[rev-vdW-DF2] the reaction SiCl* + H* → HCl* + Si* on Ni-terminated δ-Ni2Si(100) (axes b < a < c): Si-Cl distance in the transition state (breaking bond) = 2.65 Å, Cl-H distance in the transition state (forming bond) = 1.52 Å, magnitude of the transition state's imaginary frequency (rigid slab) = 447 cm-1, net Bader charge on the adsorbate in the transition state = 0.30 e, zero-point correction to the forward barrier = -0.09 eV
[r²SCAN+rVV10] wz-Zn0.67Mg0.33O with La and compensating vacancies on 12.5% and 6.25% of the cation lattice sites, respectively, zero stress, single Zn23Mg16La6O48 SQS, monodomain state (remark: this method missed its lab check): piezoelectric constant d33 = 15.0 pm/V, piezoelectric constant d31 = -5.5 pm/V, piezoelectric constant d15 = -10.0 pm/V, piezoelectric constant d33,f of a clamped film (along c) = 9.44 pm/V
[r²SCAN+rVV10//rev-vdW-DF2] Al(C2H5)2Cl* -> Al(C2H5)2* + Cl* on γ-TiAl(110) with Al termination (remark: the same calculation in rev-vdW-DF2 missed its lab check; the slab's lower magnetic state isn't used; a reactant or product has no intact minimum): activation barrier from the adsorbed reactant = 0.26 eV, energy of the transition state relative to the gas-phase reactant = -1.41 eV
[optB88-vdW//rev-vdW-DF2] SiHCl3(ads) → SiCl3(ads) + H(ads) on tetragonal MoSi2(110) (Mo/Si termination) (remark: not checked against measurements): reaction energy (each species adsorbed separately) = 0.01 eV